| Compound | Case | Theory | Remark | Slab energy in excess of the bulk crystal and free H2O at 0 K, divided by the total area of both surfaces [J/m²] | Relative energy (references: bulk monoclinic P21/c and free H2O, 0 K) [meV per cation] |
|---|---|---|---|---|---|
| a free-standing (001) film of 6 cation layers cut from polar orthorhombic (Pca21) Hf0.5Zr0.5O2 | polar axis c, Hf and Zr in alternate planes, with 2 H2O taken up on each face per 26 Å² cell, faces named by its polarization as cut | LDA on r²SCAN+rVV10 geometries | not checked against measurements; the film left that phase as it relaxed, and what it became depends on the search | -0.722 | -154.7 |